DFT results

triclinic Ni5Se4O12Br2 (P-1) by r²SCAN+U → fractional change in magnetic moment per fractional change in volume 0.05, B 54.5 GPa